## B2 PdAl, (100) face, terminated by half a plane of Pd over Al
r2SCAN results
outward relaxation of surface Pd atoms relative to the slab center: -0.16 Å

## zinc-blende ZnS (F-43m), vacancy-mediated Se diffusion on the S sublattice, neutral
r2SCAN results
remark: The r2SCAN search in 64 sites also met a path whose top is at only about 2.9 eV; The lowest form's or the saddle's largest moves, in the smaller cell and then in HSE06, add up to over 0.8 Å, so HSE06's value is less sure
migration barrier in all three dimensions: 3.19 eV
highest solute-jump saddle-point energy Esp: 2.72 eV

## monoclinic C9H6CrO3 (P21/m), Cl dopant on an O site (Cl_{O}), 4f position, fractional coordinates 0.43, 0.06, 0.28
DD-RSH-CAM results
(+/0) defect level above the top of the valence band: 2.49 eV
(+/0) defect level below the bottom of the conduction band: 3.42 eV
(0/-) defect level above the top of the valence band: 4.91 eV
(0/-) defect level below the bottom of the conduction band: 1.00 eV

## c-In2O3, C–Mo complex (C_{O}–Mo_{In})
r2SCAN results
remark: a level of C_O–Mo_In may be missing
lowest obtained energy ΔE_min at 4.78 Å defect spacing and charge +1, measured from the closest-pair configuration: 2.13 eV
lowest obtained energy ΔE_min at 4.98 Å defect spacing and charge +1, measured from the closest-pair configuration: 2.59 eV

## ZnGeP0.214As1.786 (I-42d), random substitutional alloy
r2SCAN results
ΔH_mix: 2.1 meV atom⁻¹
regular-solution coefficient of the mixing energy: 0.044 eV per shared site
density ρ: 5.20 g/cm³
deviation from Vegard's law, (V − V_Vegard)/V_Vegard: 0.0 %

## Zn2SiO4-III, (210) face, terminated by O over Zn and O, from the bulk band edges
HSE06 results
E_vac − E_VBM: 8.6 eV

## monoclinic Ag2Te2S (C2/m), (001) face, terminated by S over Ag
r2SCAN+rVV10 results
specific surface energy: 0.3 J/m2

## Mg8B5N10I (Imma), B on N's site, site 16j at 0.14 0.12 0.1, in the growth that favours it most
r2SCAN with HSE06 band edges results
remark: further charges may be stable
charge-state -2 formation energy (EF at the VB maximum): 10.94 eV

## PbFe2(AsO4)2(OH)2 (C2/m), (20-1) surface, ending in half a plane of PbFe2 over 2 O
r2SCAN+U results
outward relaxation of surface Pb atoms relative to the slab center: -0.42 Å

## rhombohedral Sr3GeN3 (R-3), (01-12) face, terminated by Sr over N, from the bulk band edges
HSE06 results
E_vac − E_VBM: 3.2 eV

## monoclinic Ta2PtSe7 (C2/m), (100) face, terminated by Se over Se and Se
r2SCAN+rVV10 results
specific surface energy: 0.2 J/m2

## orthorhombic Na2CuAs (Cmcm), (100) face, terminated by Na over CuAs, from the bulk band edges
r2SCAN results
E_vac − E_VBM: 2.4 eV

## orthorhombic MgSiP2 (Pna21), (110) face, terminated by MgP over Mg, from the bulk band edges
HSE06 results
EA: 3.2 eV

## orthorhombic Sr6IrPt (Amm2)
r2SCAN+rVV10 results
energy of exfoliation: 45.2 meV/Å^2
exfoliation energy E_exf: 238 meV atom⁻¹
single-layer electronic density of states at the Fermi energy: 0.30 per eV per atom
monolayer work function: 2.79 eV
monolayer thickness between outermost atomic centers: 4.60 Å

## piemontite (Ca2MnAl2Si3O12(OH)), (001) face, terminated by H (out of O2H) over O, O (out of CaO) and 2 Al, from the bulk band edges
HSE06 results
EA: 3.6 eV

## orthorhombic SrMg2Pd (Cmcm), (100) face, terminated by SrMg2Pd over SrMg2Pd
r2SCAN results
specific surface energy: 0.8 J/m2

## cubic MgZr3N (Pm-3m), (111) face, terminated by N over MgZr3 and, on the other side, terminated by MgZr3 over N
r2SCAN results
mean surface energy γ: 1.91 J/m2
isotropic part of the mean tensile surface stress: 0.1 N/m

## Heusler Ru2TiSn (Fm-3m), (100) surface, ending in half a plane of Ru over TiSn
r2SCAN results
outward relaxation of surface Ru atoms relative to the slab center: -0.27 Å

## orthorhombic ScMnFe (Imma), (101) face, terminated by half a plane of Mn over Sc
r2SCAN results
work function φ: 3.0 eV

## rhombohedral MgHgO2 (R-3m), antisite Mg on the Hg sublattice (Mg_{Hg}), assuming phase equilibrium with the bulk decomposition products
r2SCAN with HSE06 band edges results
charge-state +1 formation energy (EF at the VB maximum): 2.72 eV
charge-state 0 formation energy (EF at the VB maximum): 2.82 eV
charge-state -1 formation energy (EF at the VB maximum): 6.17 eV
charge-state -2 formation energy (EF at the VB maximum): 9.95 eV

## orthorhombic CaSiN2 (Pbca), C dopant on a N site (C_{N}), 8c site (0.15, 0.72, 0.04), most favorable growth conditions for this defect
r2SCAN with HSE06 band edges results
defect formation energy at mid-gap: 1.35 eV

## tetragonal SrTiO3, Ce dopant on a Sr site (Ce_{Sr})
r2SCAN with HSE06 band edges results
remark: further charges may be stable; By its imaginary polar vibration the perfect crystal would distort at 0 K, and these numbers are for the undistorted form
FWHM at 300 K of the luminescence from hole capture by a centre of charge +1: 0.55 eV

## GaSe (C2/m), N on Se's site, site 4i at 0.34 0 0.32
HSE06 results
(0/-) defect level above the top of the valence band: 0.62 eV
(0/-) defect level below the bottom of the conduction band: 1.54 eV

## rhombohedral HfS2 (R-3m), Nb dopant on a Hf site (Nb_{Hf}), in the growth environment that most promotes this defect
r2SCAN+rVV10 with HSE06 band edges results
defect formation energy at mid-gap: 0.60 eV